Pb7Se6Te in P-1, neutral Pb vacancy (site 4 of 4), periodic cell with 28 atoms
functional: AM05
calculated widest gap near the Fermi level: 0.692 eV
calculated gap between filled and empty levels: 0.000 eV

Co2Ni3Pt2(100) surface in C2/m, film thickness 4.0 Å
functional: BEEF-vdW
work function: 4.96 eV

Ga2La2Sn in P4/mbm, Al incorporated on the Sn sublattice, on 1 of 6 sublattice sites
functional: PBEsol
substitution energy: 0.71 eV

As5HfLa4(100) surface in I4, film thickness 9.4 Å
functional: HISS
calculated band gap: 0.00 eV

CoC4N2H4Cl2, neutral antisite C on the Cl sublattice in a sheet, periodic cell with 26 atoms
functional: PBEsol
remark: doubtful
electron affinity: 3.94 eV

AsSeY(010) surface in Pnma, film thickness 7.7 Å
functional: vdW-DF
electron affinity: 4.60 eV

Te4Ti in P4/mcc
functional: HSE06
remark: doubtful: it includes the strain energy of another functional's geometry
energy of formation: -0.48 eV per atom

GeNi2Zn2, (10-10) thin film, ~14 Å thick, indexed on the ordered crystal's axes, outermost Ni replaced by Pd
functional: r2SCAN
work function: 4.41 eV

BiLuO4 in P21/c
functional: r2SCAN
mean electron mass: 0.32 electron masses

Ag3Au13 in Amm2, Li incorporated on the Ag sublattice (next to 2 Ag and 10 Au), on 1 of 6 sublattice sites
functional: r2SCAN
remark: doubtful
density of states within about 0.4 eV of the Fermi level: 0.254 states/eV per atom

Al5InSb6 in P3m1, neutral Sb vacancy (site 4 of 6), relative to the pure elements, supercell of 48 atoms
functional: HSE06
remark: doubtful: it includes the strain energy of another functional's geometry
defect formation energy: 3.93 eV

AsHfRh, (10-10) thin film, ~11 Å thick, indexed on the ordered crystal's axes, outermost Hf replaced by Zr
functional: PBEsol
density of states within about 0.2 eV of the Fermi level: 0.595 states/eV per atom